rev-vdW-DF2 gives a nanosheet of ordered SnSe$_{1.5}$Te$_{0.5}$ (Pm) (2 layers) (remark: doubtful) an E$_{vac}$ − E$_{F}$ of 5.71 eV. HSE12s gives the (10$\bar{1}$0) Ag$_{2}$CrO$_{2}$ surface (P$\bar{3}$m1) (7.6 Å film) (remark: doubtful: this k-mesh is coarse for a metal) an E$_{vac}$ − E$_{F}$ of 4.94 eV. r²SCAN+SOC gives the (100) surface of PtIn5 (P21/m) (4.2 Å film) an E$_{vac}$ − E$_{F}$ of 3.84 eV. BLYP gives the (11-20) surface of Ru2Co (P-6m2) (5.3 Å film) an E$_{vac}$ − E$_{F}$ of 3.85 eV. HSE12s predicts that the (001) surface of Au5Zn2Al2 (C2/m) (20.7 Å film) has an E$_{vac}$ − E$_{F}$ of 4.44 eV. r²SCAN predicts that the (110) Zr$_{4}$CN$_{3}$ surface (P4/mmm) (4.6 Å film) has an E$_{vac}$ − E$_{F}$ of 2.52 eV. r²SCAN+SOC predicts that the (110) surface of ScAgZn2 (Fm-3m) (13.5 Å film) has an E$_{vac}$ − E$_{F}$ of 3.98 eV. r²SCAN+SOC predicts that the (010) surface of HfPt3Pd4 (Immm) (8.0 Å film) has an E$_{vac}$ − E$_{F}$ of 4.85 eV. rev-vdW-DF2 gives a sheet of SnReS4 (Pmma) (2 layers) an E$_{vac}$ − E$_{F}$ of 3.55 eV. GGA-PBEsol gives the (100) NiAu$_{5}$ surface (C2/m) (13.1 Å film) an E$_{vac}$ − E$_{F}$ of 5.17 eV. v2-sregTM predicts that the (10$\bar{1}$0) V$_{2}$W surface (P$\bar{3}$m1) (11.0 Å film) has an E$_{vac}$ − E$_{F}$ of 4.05 eV. r²SCAN predicts that the (11$\bar{2}$0) TaMo$_{3}$C$_{2}$N$_{2}$ surface (P$\bar{6}$m2) (5.8 Å film) has an E$_{vac}$ − E$_{F}$ of 3.99 eV. r²SCAN predicts that the (11$\bar{2}$0) ordered Ba$_{0.75}$Sr$_{0.25}$ surface (P$\bar{6}$m2) (6.4 Å film) has an E$_{vac}$ − E$_{F}$ of 2.36 eV. LDA gives the (110) ScZrRuAg surface (P4mm) (9.0 Å film) an E$_{vac}$ − E$_{F}$ of 4.13 eV. WC predicts that the (010) SrMg$_{3}$SnN$_{4}$ surface (Cm) (5.2 Å film) has an E$_{vac}$ − E$_{F}$ of 3.51 eV. r²SCAN predicts that the (110) YB$_{6}$ surface (Pm$\bar{3}$m) (14.4 Å film) has an E$_{vac}$ − E$_{F}$ of 5.19 eV. Experimentally, YB6 (Pm-3m) has a work function of 2.22 eV (extrapolated to 0 K; increases linearly with temperature, thermionic emission). GGA-PBEsol gives the (10$\bar{1}$0) Zr$_{3}$PtPd$_{2}$Al$_{3}$ surface (P$\bar{6}$2m) (17.9 Å film) an E$_{vac}$ − E$_{F}$ of 3.73 eV. HSE predicts that the (001) MoAl$_{4}$ surface (I4/m) (10.5 Å film) has an E$_{vac}$ − E$_{F}$ of 4.40 eV. MS-B86bl gives the (001) PtBiS surface (P2$_{1}$3) (9.4 Å film) an E$_{vac}$ − E$_{F}$ of 4.38 eV. GGA-PBEsol gives the (11$\bar{2}$0) ordered In$_{0.75}$Al$_{0.25}$P surface (R$\bar{3}$m) (7.6 Å film) an E$_{vac}$ − E$_{F}$ of 5.03 eV. r²SCAN gives the (001) surface of RuAs3 (P-1) (3.9 Å film) an E$_{vac}$ − E$_{F}$ of 4.86 eV. LDA gives a nanosheet of ZrVTe$_{4}$ (P2/m) (2 layers) an E$_{vac}$ − E$_{F}$ of 5.11 eV. HSE predicts that the (110) Cu$_{7}$Al$_{3}$ surface (C2/m) (3.6 Å film) (remark: doubtful: the cells may differ in a second way, such as a distortion that only some of them made, so their differences needn't come from the stated change) has an E$_{vac}$ − E$_{F}$ of 4.34 eV. HISS gives the (101) surface of WNi4 (I4/m) (6.0 Å film) an E$_{vac}$ − E$_{F}$ of 4.75 eV. TM gives the (100) HfAuAg surface (P4/nmm) (6.9 Å film) an E$_{vac}$ − E$_{F}$ of 3.79 eV. r²SCAN+SOC predicts that the (110) PtGe$_{2}$ surface (Pnnm) (12.7 Å film) has an E$_{vac}$ − E$_{F}$ of 4.42 eV. r²SCAN gives a film with its surfaces parallel to the (10$\bar{1}$0) planes of YCuPb (about 8 Å thick, with Ni for the outermost Cu) an E$_{vac}$ − E$_{F}$ of 4.47 eV. rVV10 gives a nanosheet of TaMoS$_{2}$Te$_{2}$ (Pm) (2 layers) (remark: doubtful) an E$_{vac}$ − E$_{F}$ of 5.13 eV. mBEEF gives the (100) NbWMo$_{4}$ surface (Cmm2) (4.7 Å film) an E$_{vac}$ − E$_{F}$ of 3.91 eV. HSE12s gives a film with its surfaces parallel to the (11$\bar{2}$0) planes of Zr$_{2}$WVC$_{4}$ (about 8 Å thick, with Nb for the outermost Zr) (remark: doubtful: the cells may differ in a second way, such as a distortion that only some of them made, so their differences needn't come from the stated change) an E$_{vac}$ − E$_{F}$ of 4.02 eV. HSE predicts that the (001) Pd$_{2}$AsSe surface (P2$_{1}$/c) (11.4 Å film) has an E$_{vac}$ − E$_{F}$ of 5.09 eV. r²SCAN gives the (10$\bar{1}$0) Pd$_{3}$Au$_{3}$Ga$_{2}$ surface (P$\bar{6}$2m) (6.1 Å film) (remark: doubtful) an E$_{vac}$ − E$_{F}$ of 4.88 eV.